1. gaseous MgClBr, name: bromochloromagnesium: r2SCAN-D4//ωB97X-D3(BJ) (remark: not checked against measurements) adiabatic ionization energy 10.45 eV, electron affinity (vertical) 0.56 eV, adiabatic EA 1.21 eV, vertical electron detachment energy of the anion 1.94 eV
2. gaseous SnBrI3, name: bromotriiodotin: binary-encounter-Bethe (BEB) theory on Hartree-Fock orbitals with an ωB97M-V threshold (remark: not checked against measurements) Maxwell-averaged electron ionisation rate coefficient ⟨σv⟩ at Te = 2 eV 8.6e-16 m³/s, Maxwell-averaged electron ionisation rate coefficient ⟨σv⟩ at Te = 3 eV 6.9e-15 m³/s, Maxwell-averaged electron ionisation rate coefficient ⟨σv⟩ at Te = 5 eV 4.2e-14 m³/s, Maxwell-averaged electron ionisation rate coefficient ⟨σv⟩ at Te = 10 eV 1.9e-13 m³/s
3. Ta(CH3NCH2)* → Ta* + CH3NCH2* on the Al-terminated (110) surface of Al3Ta: optB88-vdW//rev-vdW-DF2 (remark: the same calculation in rev-vdW-DF2 missed its lab check) barrier height from the adsorbed reactant to the transition state 1.55 eV
4. monoclinic HfO2(-111) hydroxylated to 2.3 bridged and 2.3 terminal OH groups/nm², C atom (bonded to 3 H and Si; one of 3 alike) of intact adsorbed SiMe3(OEt), coverage = 0.76/nm2: r2SCAN on r2SCAN+rVV10 geometries ground-state Bader charge of C -0.75 e, final-state Bader charge of C, including the core-hole charge -1.41 e, increase in the adsorbate's Bader electron population with the core hole (an overestimate of the charge transfer) 0.09, initial-state ΔBE(C 1s) range across like atoms (max − min) 0.27 eV
5. amorphous Ga2O3, O atom (bonded to 3 Ga; 2.39 Å from the defect) at interstitial H (charge -1; as H on metal; nearest metals Ga at 1.6 Å, Ga at 1.9 Å, Ga at 2.8 Å, Ga at 2.9 Å and Ga at 2.9 Å): LAK on r2SCAN geometries (remark: such values missed their lab check; a learned potential made the glass; usually not the lowest form at this charge) ¹⁷O quadrupole coupling constant (C_Q) 5.45 MHz
6. a-In–Ga–Zn–O with cation ratio In:Ga:Zn = 3:1:2, In atom (neighbours O at 2.11, 2.14, 2.15, 2.18 and 2.20 Å; nearest metal In at 3.13 Å; 2.02 Å from the defect) at an O vacancy (charge +1; the missing O was bonded to 3 In; nearest metals In at 2.0 Å, In at 2.0 Å, In at 2.2 Å, Ga at 3.5 Å and Zn at 3.7 Å): HSE06 on r2SCAN geometries (remark: not checked against measurements; a learned potential made the glass; this method's Ga and In couplings were 30 to 70% too small in two measured radicals; the isotropic part lacks core polarization; this form is never the stable one in HSE06) isotropic hyperfine interaction with the indium-115 nucleus 839 MHz, smallest-magnitude principal value of the ¹¹⁵In hyperfine tensor 801 MHz, ¹¹⁵In hyperfine interaction along the principal axis of second-strongest coupling 805 MHz, largest-magnitude principal value of the ¹¹⁵In hyperfine tensor 911 MHz
7. melt-quenched amorphous InGaZnO4 (quench rate 270 K/ps), O atom (bonded to 1 In, 2 Ga and 2 Zn; 3.69 Å from the defect) at an O vacancy (charge +2; the missing O was bonded to 1 In and 2 Zn; nearest metals Zn at 1.9 Å, Zn at 2.3 Å, In at 2.4 Å, Zn at 3.3 Å and In at 3.3 Å): HSE06 on r2SCAN geometries (remark: such values missed their lab check; a learned potential made the glass) ¹⁷O quadrupole coupling constant (C_Q) 3.02 MHz
8. wurtzite GaN with Li on 8.33% of the cation sites and Nb on 8.33% of the cation sites, stress-free, one quasi-random Ga40Li4Nb4N48 cell: r²SCAN (remark: not checked against measurements) thickness-extensional coupling factor squared, k_t² 1.3 %
9. Al(CH3)3 adsorbed on Al-terminated Al3Ti(110): detailed balance with unit sticking on rev-vdW-DF2 (remark: this method missed its lab check on binding energies; some starts fell apart, so it may be short-lived) log10 of the rate constant for desorption in s⁻¹ at 200 °C 8.8, log10 of the rate constant for desorption in s⁻¹ at 300 °C 10.4, log10 of the rate constant for desorption in s⁻¹ at 400 °C 11.5
10. zinc blende Ga0.75Sc0.25N doped with 12.5% In on the cation sites, zero pressure, one Ga30Sc12In6N48 SQS: r2SCAN+rVV10 volume/cation 25.02 Å3
11. clean α-Al2O3(0001), Al atom (bonded to 3 C, and to 3 O of the surface) of intact adsorbed AlMe3, coverage = 0.73/nm2: r2SCAN on r2SCAN+rVV10 geometries (remark: at best metastable, as a reacted form is lower) ground-state Bader charge of Al 2.44 e, final-state Bader charge of Al, including the core-hole charge 2.56 e, increase in the adsorbate's Bader electron population with the core hole (an overestimate of the charge transfer) 0.31
12. F⁻ production by DEA to gas-phase CrF5 with CrF4 as the neutral fragment: ωB97M-V//ωB97X-D3(BJ) (remark: not checked against measurements) 0 K thermochemical limit for the reaction -2.36 eV
13. La2Zn5Pb (Cmcm), r2SCAN structure, axes a < c < b: HSE06 + Boltzmann transport with a constant mean free path (remark: the same calculation in r2SCAN missed its lab check; so anisotropic that a polycrystal's value can lie far from the mean) apparent carrier density 1/(e·abs(⟨RH⟩)) at 295 K 4.37 ×10²² cm⁻³, Hall mobility per nanometre of carrier mean free path (T = 295 K) 0.529 cm2/V·s
14. SiI3OCH(CH3)2 on the Si-terminated C49-TiSi2(021) surface (a < c < b): optB88-vdW//rev-vdW-DF2 (remark: the same calculation in rev-vdW-DF2 missed its lab check) E_ads (negative if bound) -0.92 eV, formation energy with respect to gaseous CH4, H2O, SiH4, HI and H2 -1.90 eV
15. [Cu(C4H4O4)(H2O)5] in water, octahedral, doublet, ligand bound by 1 carboxyl O; ligand, in any protonation state: succinate: B3LYP-D4/C-PCM with no outer waters largest harmonic vibrational wave number ν̃ 3844 cm⁻¹
16. gas-phase fragmentation [SnCl2(NH3)]⁻ (weakly associated fragments) → [SnCl2]⁻ + NH3: ωB97M-V//ωB97X-D3(BJ) (remark: not checked against measurements) dissociation energy at 0 K 0.26 eV